Simulation summary

Q: What does r²SCAN give for cleavage fracture on a (100) plane decorated with Sb_Si substitutional defects in cubic Si (Fd$\bar{3}$m) (1.69 Sb atoms/nm² (1 per 4 primitive surface cells), charge-neutral supercell, cleaved between atomic layers 1.36 Å apart, Sb on the relaxed cleavage surface) (remark: may be a surface state)?
A: The ionisation potential of the surface with Sb (vacuum level minus highest occupied level) is 4.92 eV.

Task: estimate the r²SCAN-D4/SMD//B3LYP-D4 result for the Si–N bond-breaking reaction between HF$_2$⁻ and a cluster mimicking silicon nitride (Si(NH$_2$)$_2$(OH)-NHSiH$_3$) under aqueous conditions (with 6 extra explicit water molecules and 1 M etchant, via an associative route) (remark: this method missed its lab check; probably overstates the barrier, as another protonated group would leave first; a lower path may exist; ωB97M-V's Si-N barriers are far below those from measured etch rates).
Answer: ΔG‡ at 25 °C (maximum rise in G from the reactants or any prior minimum) 51.4 kJ mol⁻¹ and log10 of the Eyring rate constant per bond (s⁻¹) at 25 °C and 1 M etchant 3.8

Q: What does LAK on r²SCAN geometries give for crystalline AlP (F-43m) containing 6.25 O_P impurities per hundred P sites (1.5×10²¹ cm⁻³) (neutral dopants in a periodic supercell, lattice constants fixed at the undoped r2SCAN values, 3m site symmetry, without SOC) (remark: not checked against measurements)?
A: The M$_{tot}$ per dopant is 1 Bohr magnetons, the on-site magnetic moment of oxygen is 0.07 Bohr magnetons and the magnetic moment on the atoms neighboring O is 0.19 Bohr magnetons.

Task: estimate the PBEsol on HSE06 geometries result for the Ta–La complex (TaHf–LaZr) in ordered Hf$_{0.5}$Zr$_{0.5}$O$_2$ (Pc) (polar orthorhombic phase, Hf and Zr in alternate (001) planes, charge +1, spin 1/2, about C1 symmetry, nucleus: Zr with 7 O at 2.02 to 2.27 Å, 2.12 Å from the atom with the most spin) (remark: a lower, rearranged state exists).
Answer: quadrupole interaction constant eQV_zz/h for zirconium-91 40.8 MHz and Voronoi atomic spin population ρ -0.009 electrons

Task: estimate the transition-state theory on RPBE//r²SCAN+rVV10 result for the reaction SiH2Cl2 → SiH2Cl* + Cl* (dissociative adsorption) on bare Re(0001) (1.05 nm² cell) (remark: r2SCAN+rVV10 missed its lab check on barriers; a lower path may exist).
Answer: log10 of the surface reaction rate constant in s⁻¹, starting from the adsorbed state, at 100 °C 8.3, log10 of the surface reaction rate constant in s⁻¹, starting from the adsorbed state, at 200 °C 9.3, log10 of the surface reaction rate constant in s⁻¹, starting from the adsorbed state, at 300 °C 10.0 and log10 of the surface reaction rate constant in s⁻¹, starting from the adsorbed state, at 400 °C 10.5

Q: What does GGA-PBEsol give for a single phosphorus atom on the (0001) face of ruthenium (remark: the same calculation in r2SCAN+rVV10 missed its lab check on barriers)?
A: The hopping barrier along the easiest diffusion direction is 0.464 eV.

Q: What does LC-ωPBE-D3(BJ)/SMD//B3LYP-D4 give for the Si-O bond of Si(OH)$_2$-O in the Si(OH)$_2$O(SiH$_2$O)$_4$ ring broken by aqueous H$_3$PO$_4$ plus H$_3$O⁺, as a cluster model of SiO$_2$ (explicit solvation by 3 extra waters, 1 molar etchant in preassociated form, associative channel) (remark: this method missed its lab check)?
A: The ΔG‡ at 25 °C (maximum rise in G from the reactants or any prior minimum) is 62.6 kJ mol⁻¹ and the log10 of the per-bond transition state theory rate in s⁻¹ at 25 °C with 1 M preformed etchant complex is 1.8.

Q: What does harmonic transition-state theory on RPBE//rev-vdW-DF2 give for the reaction AlH3(N(CH3)3)* → AlH2(N(CH3)3)* + H* on Al/Ir-terminated IrAl(110) precovered with 2.9 CH2CHCH2 per nm² (A = 1.02 nm²) (remark: a bond is so stretched that an adsorbate may be little more than its pieces; only an estimate, as no saddle converged; may be too fast, as any rise to the separated fragments isn't counted)?
A: The log10 k$_f$(200 °C) in s⁻¹ is 8.8, the log10 k$_f$(300 °C) in s⁻¹ is 9.5 and the log10 k$_f$(400 °C) in s⁻¹ is 10.1.

Q: What does PBEsol ΔSCF on r²SCAN+rVV10 geometries give for a surface Cl atom (bonded to Si of the adsorbate; 2.3 Å above the adsorbate-free surface's top heavy atom) beside reacted SiH3(NiPr2) (split into C6H16ClNSi (with Cl from the slab, with no bond to the surface) and H (on Ge)) on Cl:Si$_{0.5}$Ge$_{0.5}$(100)-(2×1) with both atoms of every dimer singly Cl-terminated (surface coverage 0.82 nm⁻²) (remark: its lab check passed, but had no case like this; one random arrangement of the alloy; other products may be lower)?
A: The BE(Cl 2p3/2) relative to E$_{vac}$ of the surface prior to adsorption (single-line experimental calibration) is 204.41 eV.

Task: estimate the PBEsol on HSE06 geometries result for C on N's site next to O on N's site in BN (F-43m) (charge +1, spin 1/2, about C1 symmetry, nucleus: C with 4 B at 1.53 to 1.72 Å, part of the defect and with the most spin).
Answer: isotropic ¹³C hyperfine coupling constant 9.99 MHz, dipolar ¹³C hyperfine coupling constant T (A∥ = a$_{iso}$ + 2T) 28.6 MHz and Voronoi atomic spin population ρ 0.247 electrons

Task: estimate the PBEsol ΔSCF on r²SCAN+rVV10 geometries result for an F atom (bonded to S; F-S 1.69 Å; one of 2 alike) of intact adsorbed SF4 on pristine copper (111) substrate (surface coverage 1.14 nm⁻²) (remark: its lab check passed, but had no case like this).
Answer: F 1s binding energy (referenced to the Fermi level, calibrated to one measured line) 684.94 eV

Task: estimate the HSE06 on r²SCAN geometries result for an O atom (bonded to 2 In and 1 Zn; 3.44 Å from the defect) at an O vacancy with one H 2.5 Å away (charge -1; as H on metal; the missing O was bonded to 3 In and 1 Ga; the metals nearest to the vacant site are Ga at 1.6 Å, In at 2.1 Å, In at 2.2 Å, In at 2.4 Å and In at 3.6 Å) in a-InGaZnO (In:Ga:Zn = 10:1:1) (remark: such values missed their lab check; a learned potential made the glass; the structure isn't a minimum in HSE06; metals trap two of the electrons, and in HSE06 such forms are almost never as stable as charge +1).
Answer: electric quadrupole coupling constant C_Q of the O-17 nucleus 3.91 MHz

Task: estimate the PBEsol on r²SCAN geometries result for a substitutional Fe dopant (FeZr) in hexagonal Zr (P6$_3$/mmc) (remark: not checked against measurements).
Answer: E$_{sol}$(Fe) vs. bulk Fe 1.06 eV

Q: What does rev-vdW-DF2 give for an ordered monolayer of the phosphonic acid C6H7O3P (R-PO(OH)2 → RPO3H* + H*, R = phenyl, H* on a surface anion) on clean MgO(100) surface (grafting density 3.79 molecules/nm², 2 per simulation cell) (remark: not checked against measurements; protons moved, so the layer isn't quite the equation's product; the molecules pull a cation off the surface, and may etch it)?
A: The energy of reaction per attached molecule starting from the unfunctionalised substrate and the gas (negative if downhill) is -2.82 eV and the reaction energy per unit area relative to the uncoated surface and gas-phase molecules (negative = favorable) is -10.7 eV/nm².

Q: What does LAK on r²SCAN geometries give for Zn$_2$SnO$_4$ (P$_{4122}$) with 6.25% of the Zn sites occupied by Ce (1.5×10²¹ cm⁻³) (r2SCAN cell dimensions of the dopant-free crystal, periodic neutral dopants on 4-coordinate sites with O ligands, local point group 2, spin-orbit effects excluded) (remark: not checked against measurements)?
A: The VBM energy of the doped crystal relative to the pristine VBM, after alignment at the host cores is -0.068 eV, the VBM spectral weight is 94 %, the percentage contribution of cerium to the valence band maximum (VBM) is 0.2 %, the minority-minus-majority spin splitting of the valence band maximum (VBM) is 0.001 eV, the CBM energy of the doped crystal relative to the pristine CBM, after alignment at the host cores is 0.093 eV and the CBM spectral weight is 90 %.

Task: estimate the CCSD(T)//ωB97X-D3(BJ) result for the ion-pair process e⁻ + HfCl$_4$(PH$_3$) → [HfCl$_4$]⁻ + [PH$_3$]⁺ + e⁻ (gas phase) (remark: not checked against measurements).
Answer: thermochemical threshold at 0 K 9.07 eV

Q: What does RPBE on rescaled r²SCAN geometries give for a free-standing (0001) slab, 1.96 nm thick, of trigonal Ta$_2$N (P$\bar{3}$m1) (12 atomic planes, Ta termination top and bottom, bulk-truncated d$_{12}$(Ta–N) = 1.26 Å, 300 K, I ∥ [1$\bar{1}$00]) (remark: not checked against measurements)?
A: The Sharvin conductance per unit width is 15.0 G₀/nm, the ballistic conductance per unit cross-sectional area is 0.587 ×10¹⁵ S/m², the Sharvin conductance per unit area relative to the bulk value is 0.860 and the conductivity relative to bulk at the same constant relaxation time is 0.625.

Task: estimate the rev-vdW-DF2 result for an ordered monolayer of the carboxylic acid C7H6O2 (R-COOH → RCOO* + H*, R = phenyl, H* on a surface anion) on uncovered (110) surface of GeO$_2$ with the rutile structure (grafting density 4.2 molecules/nm², 3 per simulation cell) (remark: sensitive to the slab's thickness).
Answer: mean number of adsorbate–substrate bonds 1.33 per molecule and bond length ⟨r(O_mol–Ge_surf)⟩ 2.00 Å

Task: estimate the r²SCAN result for H_i close to the Ge(001)–GeO$_2$ boundary (5.0 Å into the amorphous GeO2 from interface 1, bonded to 1 O at charge +1, bonded to 1 O at charge -1, Fermi level at the VBM of Ge, against H2 molecules) (remark: one site in one model; includes a wider rearrangement of the stack; the H stays a proton, with its electrons on the stack's own atoms; not converged with the cell's size; not checked against measurements).
Answer: formation energy (q = -1) 0.57 eV

Task: estimate the RPBE on r²SCAN geometries result for a substitutional In impurity at the Ru site (InRu) in cubic RuAl (Pm$\bar{3}$m) (remark: not checked against measurements).
Answer: solution energy of In relative to bulk In and bulk Ru 1.24 eV

Task: estimate the RPBE//r²SCAN+rVV10 result for the reaction H2S(g) → S(surface) + H2(g) on rearranged form of bare C54-TiSi2(001), after adsorbing 15.3 S per nm² (1.57 nm² cell) (remark: not checked against measurements; a rebuilt layer, which a real surface needn't reach).
Answer: avg. reaction energy, zero to current coverage -0.80 eV

Q: What does PBEsol on r²SCAN+rVV10 geometries give for a shorted metal-ferroelectric-metal structure of Pca2_1 ZrO$_2$(001) with Mo(110) as top and bottom electrodes (8 cation planes thick, bcc Mo strained to fit the film, abrupt single-domain model, polarization counted from cubic fluorite, with 1/2 O removed and 1/2 N added for each outermost cation at its top interface, polarized away from the top interface) (remark: not checked against measurements)?
A: The Φ$_n$(top interface) − Φ$_n$(stoichiometric top interface) is -0.12 eV.

Q: What does r²SCAN ΔSCF on r²SCAN+rVV10 geometries give for a C atom (in C8H26HfN4; bonded to 3 H and N; C-N 1.45 Å; one of 7 alike) of reacted Hf(NMe2)4 (turned into C8H26HfN4 (with H2 from the slab, on O)) on a-Ta$_2$O$_5$ (4.7 OH/nm²) (surface coverage 0.79 nm⁻²) (remark: its lab check passed, but had no case like this; one small patch, and a learned potential made the glass; the surface is metastable, as it has a lower form; other products may be lower)?
A: The BE(C 1s) relative to E$_{vac}$ of the surface prior to adsorption (single-line experimental calibration) is 290.83 eV.

Q: What does GGA-PBEsol give for perovskite-phase BaTiO$_3$ with Na occupying 1 of the Ba sites and F occupying 1 of the O sites in 8 formula units (lowest-energy config. found, stress = 0, SG P1, pseudocubic a ≤ b ≤ c) (remark: not checked against measurements; functionals give different space groups; includes local shifts around the defects)?
A: The average polar displacement of Ti along a is 0.002 Å, the b component of the average Ti polar displacement is 0.109 Å and the mean Ti polar displacement ⟨u$_c$⟩ is 0.114 Å.

Task: estimate the RPBE result for the vacancy–N complex (VS–NS) in 2H-MoS$_2$ (2H polytype, at the measured lattice, charge 0, Cs but nearly C3v symmetry, local vibrational mode: the 3rd highest of 3) (remark: may lie within the host's longitudinal optical band).
Answer: wave number within the harmonic approximation 494 cm⁻¹

Q: What does r²SCAN give for a near-interface O interstitial at SiO$_2$ on GaN(1$\bar{1}$00) (at a depth of 0.7 Å in amorphous SiO$_2$ from interface 1, first shell of 2 Ga + 1 Si for defect charge +2 and 1 Ga + 1 Si for -2) (remark: one site in one model; shallow levels aren't counted; includes a wider rearrangement of the stack; the defect moves or rebonds away from this site)?
A: The thermodynamically stable charge state for E$_F$ at the GaN valence band maximum is 2 e and the stable charge state for the Fermi level at the GaN conduction band minimum is -1 e.

Q: What does PBEsol on rescaled r²SCAN geometries give for cleavage along the (110) plane of cubic CdS (F$\bar{4}$3m) (cleavage across an interplanar gap of 2.08 Å, exposing Cd and S atoms on each side) (remark: not checked against measurements)?
A: The work of cleavage into two relaxed (1×1) surfaces is 0.865 J/m², the ideal work of separation W$_{sep}$ to create two unrelaxed surfaces is 1.41 J/m² and the maximum traction under rigid separation (estimated at the r2SCAN peak-traction opening) is 10.1 GPa.

Q: What does r²SCAN give for vacancy-mediated Ti diffusion in tetragonal IrO$_2$ (P4$_2$/mnm) (replacing iridium, with an iridium-site vacancy as its partner)?
A: The q$_{Bader}$(Ti) at the transition state is 2.30 e, the local magnetic moment on Ti in the transition state is 0 Bohr magnetons, the V$_{rel}$ (saddle point) is 3.8 Å3 and the minimum Ti-O distance at the transition state is 1.76 Å.

Task: estimate the HSE06 ΔSCF on r²SCAN geometries result for the O–O complex (OAs–OAs) in zincblende AlAs (F$\bar{4}$3m) (charge +2, atom: As with 4 Al at 2.45 to 2.58 Å, 3.8 Å from the defect) (remark: such values missed their lab check; one k-point can split like atoms by about 0.3 eV).
Answer: As 3d XPS chemical shift relative to the defect-free host 0.65 eV

Task: estimate the r²SCAN+rVV10 result for the reaction Ge-Se + H2O → Ge-OH + H-Se of one molecule with one Ge-Se bond in amorphous GeSe (at one 2.37 Å bond picked as typical, with the attacked Ge bonded to 2 Se and 2 Ge, and the leaving Se to 2 Ge at an angle of 107° to the bond) (remark: this method missed its lab check on reaction energies; a learned potential made the glass).
Answer: ΔG$_{rxn}$ (25 °C, each gas at 1 bar) 1.39 eV, ΔG$_{rxn}$ (400 °C, each gas at 1 bar) 1.99 eV and ΔG$_{rxn}$ (900 °C, each gas at 1 bar) 2.73 eV

Q: What does r²SCAN give for the vacancy–Ge complex (VGa–GeGa) in hexagonal GaN (total spin moment of 3 μB in the +1 charge state and 2 μB in the 0 charge state) (remark: the spin is unsure; from an extrapolated curve; such barriers missed their lab check, and real ones can be far lower)?
A: The E$_b$,p (classical, CC diagram, q = 0 before capture) is 0.01 eV.

Q: What does r²SCAN on r²SCAN+rVV10 geometries give for a C atom (bonded to 3 H and N; one of 8 alike) of intact adsorbed Mo(NMe2)4 on a-HfO$_2$ (6.7 OH/nm²) (surface coverage 0.84 nm⁻²) (remark: one small patch, and a learned potential made the glass; a lower magnetic state wasn't used; at best metastable, as a reacted form is lower)?
A: The C Bader charge (ground state) is 0.38 e, the Bader charge on core-ionised C, counting the hole's positive charge is -0.78 e, the number of electrons gained by the adsorbate on core-hole formation from Bader analysis, which overestimates the charge transfer is 0.12 and the peak-to-peak variation of the initial-state carbon 1s shift among like atoms is 0.79 eV.